DFT results

Crystal; System; Theory; Remark; Peak cross-section of the O K-edge absorption (1st of 3 peaks) [Mb]; Peak cross-section of the O K-edge absorption (2nd of 3 peaks) [Mb]; Peak cross-section of the O K-edge absorption (3rd of 3 peaks) [Mb]
amorphous phase of InGaZnO4 (3 K/ps quench); O atom (neighbours Ga at 1.86 Å (which has 5 O), Zn at 1.88 Å (5 O), In at 2.10 Å (6 O), Zn at 2.15 Å (5 O)), defect-free quenched configuration #3, spectral broadening 1 eV, measured ZnO peak used as the energy calibration standard; r2SCAN with half a core hole; "not checked against measurements; a learned potential made the glass"; 0.80; 0.90; 1.20